DFT results

* Sc$_2$Co$_3$Cu$_3$Au (Cm, no. 8): MACE-MPA-0 (machine-learned potential) (remark: doubtful: the cell and its end members may not have kept one structure) energy of mixing ΔE$_{mix}$ (reference states: Sc$_2$Co$_3$Cu$_4$ and Sc$_2$Co$_3$Au$_4$, both in space group Fmmm) -20.42 meV atom⁻¹
* Sc2Co3Cu2Au2 (Fmm2): MACE-MPA-0 (machine-learned potential) (remark: doubtful: the cell and its end members may not have kept one structure) energy of mixing ΔE$_{mix}$ (reference states: Sc$_2$Co$_3$Cu$_4$ and Sc$_2$Co$_3$Au$_4$, both in space group Fmmm) -41.80 meV atom⁻¹